Computed values

PBE gives Se substituting for P (next to 1 Al and 3 Ga) in AlInGa4P4As2 (space group Cm) (1 in 12) (remark: doubtful: it includes the strain energy of another functional's geometry) a substitution energy of 0.63 eV.
r2SCAN predicts that C substituting for N (next to 3 Si) in Ge3Si3N8 (space group R3) (1 in 16) has a substitution energy of 2.78 eV.
optB88-vdW gives Cr_Mo in MoSSe (space group P-3m1) (at a (0001) biaxial strain of -3% (ordered structure's axes), site fraction 1/8) (remark: doubtful: it includes the strain energy of another functional's geometry) a substitution energy of 0.54 eV.
r2SCAN predicts that Cu_Ni in fcc nickel (sublattice concentration 1/27) (remark: doubtful: it includes the strain energy of another functional's geometry) has a substitution energy of 0.26 eV.